## CuInHfSe4 in Imma, Zn substituting for Cu, 1 in 4
PBEsol results
calculated gap between filled and empty levels: 0.000 eV

## Zn₄Hg₃Te₇ in P1, no. 1, substitutional In impurity at the Zn site (In_Zn) (site 2 of 4), on 1 of 8 sublattice sites
AM05 results
calculated gap between filled and empty levels: 0.000 eV

## Sn₂TiS₂Se₄ in Cm, no. 8, substitutional I impurity at the Se site (I_Se) (site 1 of 4), on 1 of 12 sublattice sites
vdW-DF-cx results
calculated gap between filled and empty levels: 0.000 eV

## ordered In₀.₃₇₅Ga₀.₆₂₅As₀.₈₇₅Sb₀.₁₂₅ in P1, no. 1, substitutional Al impurity at the Ga site (Al_Ga) (site 2 of 5), on 1 of 10 sublattice sites
LDA results
calculated gap between filled and empty levels: 0.000 eV

## Ge₅Si in R32, no. 155, substitutional C impurity at the Si site (C_Si), on 1 of 8 sublattice sites
PBEsol results
calculated gap between filled and empty levels: 0.000 eV

## CrPO5 in Cc, W substituting for Cr, 1 in 4
r²SCAN results
calculated gap between filled and empty levels: 0.438 eV

## Hg4Se3Te in Pmn21, neutral Se-on-Te antisite, 32-atom cell
AM05 results
calculated gap between filled and empty levels: 0.000 eV

## In3Ga3As4Sb2 in Pm
HSEsol results
calculated gap between filled and empty levels: 0.025 eV

## Sn₄ZrS₄Se₆ in P3m1, no. 156, substitutional Sb impurity at the Se site (Sb_Se) (site 4 of 6), on 1 of 18 sublattice sites
LDA results
remark: doubtful: the moment doesn't fit the electron count, so bands are partly filled on this k-mesh
calculated gap between filled and empty levels: 0.000 eV

## Sn₄Pb₄Se₂SbTe₅ in Cm, no. 8, dopants far apart
WC results
calculated gap between filled and empty levels: 0.000 eV

## ordered HgS₀.₂₅Se₀.₇₅ in Pmn2₁, no. 31
HSE06 results
calculated gap between filled and empty levels: 0.041 eV

## AlGa₅InAs₇ in R3m, no. 160, neutral As vacancy defect (Vac_As) (site 7 of 7), cell size N_atoms = 42
PBEsol results
calculated gap between filled and empty levels: 0.000 eV

## Ga₃As₂Sb in R3, no. 146, neutral Ga vacancy defect (Vac_Ga) (site 1 of 4), cell size N_atoms = 24
AM05 results
calculated gap between filled and empty levels: 0.000 eV

## scrutinyite (PbO₂), substitutional Mg impurity at the Pb site (Mg_Pb), 12.5% Mg substitution
PBEsol results
calculated gap between filled and empty levels: 0.000 eV

## ReSTe in I-4m2, no. 119, substitutional Ru impurity at the Re site (Ru_Re), on 1 of 8 sublattice sites
r2SCAN+rVV10 results
calculated gap between filled and empty levels: 0.000 eV

## Ge-III, substitutional Te atom (Te_Ge) (site 2 of 2), 4.17% Te substitution
HSE06 results
calculated gap between filled and empty levels: 0.000 eV

## CuInTe2 in I-42d, Pb substituting for In, 1 in 8
r2SCAN+SOC results
calculated gap between filled and empty levels: 0.000 eV

## ordered W₀.₂₅Mo₀.₇₅SeTe in Pmm2, no. 25, neutral W-on-Se antisite defect (W_Se) (next to 2 Mo and 1 W), cell size N_atoms = 24
LDA results
calculated gap between filled and empty levels: 0.000 eV

## ZnIn2SnAs4 in I-42m, Au substituting for Zn, 1 in 4
PBEsol results
calculated gap between filled and empty levels: 0.000 eV

## monoclinic Cu₂SiS₃, substitutional vanadium impurity at the Si site, 25% V substitution
WC results
calculated gap between filled and empty levels: 0.136 eV

## TaTe₄ in C2/c, no. 15, substitutional As impurity at the Ta site (As_Ta), on 1 of 6 sublattice sites
PBEsol results
calculated gap between filled and empty levels: 0.000 eV

## HfSe₃ in P2₁/m, no. 11, substitutional In impurity at the Se site (In_Se) (site 2 of 3), on 1 of 24 sublattice sites
r2SCAN+D3(BJ) results
calculated gap between filled and empty levels: 0.000 eV

## InSc₂Y₃N₆ in P4mm, no. 99, neutral Y-on-In antisite defect (Y_In), cell size N_atoms = 48
PBEsol results
calculated gap between filled and empty levels: 0.141 eV

## Ba2AlSiP in P-1, neutral P-on-Al antisite, 30-atom cell
GAM results
calculated gap between filled and empty levels: 0.000 eV

## AlGaIn₄As₆ in C222, no. 21, substitutional Pb impurity at the In site (Pb_In) (site 1 of 2), on 1 of 8 sublattice sites
HSE06 results
calculated gap between filled and empty levels: 0.000 eV

## GeTe₂ in I-4, no. 82, substitutional Ga impurity at the Ge site (Ga_Ge), on 1 of 10 sublattice sites
LDA results
calculated gap between filled and empty levels: 0.000 eV

## In₂NP in Cm, no. 8, substitutional Se impurity at the P site (Se_P) (site 3 of 3), on 1 of 9 sublattice sites
PBEsol results
calculated gap between filled and empty levels: 0.000 eV

## ordered Hg₀.₂₅Zn₀.₇₅S₀.₇₅Te₀.₂₅ in R3m, no. 160, neutral S vacancy defect (Vac_S) (site 3 of 3), cell size N_atoms = 32
PBEsol results
remark: doubtful: the moment doesn't fit the electron count, so bands are partly filled on this k-mesh
calculated gap between filled and empty levels: 0.000 eV

## ordered Sn₀.₅Ge₀.₅SSe in P3m1, no. 156, neutral Ge self-interstitial (Geᵢ), cell size N_atoms = 24
rVV10 results
calculated gap between filled and empty levels: 0.000 eV

## TiSi7C8 in Cm, B substituting for C (site 6 of 8), 1 in 16
vdW-DF-C09 results
calculated gap between filled and empty levels: 0.255 eV

## InAl3B2P6 in P3m1
mBEEF results
calculated gap between filled and empty levels: 0.017 eV

## In₂ZnCu₂S₅ in P1, no. 1, substitutional Tl impurity at the In site (Tl_In) (site 1 of 2), on 1 of 8 sublattice sites
CAM-B3LYP results
calculated gap between filled and empty levels: 3.764 eV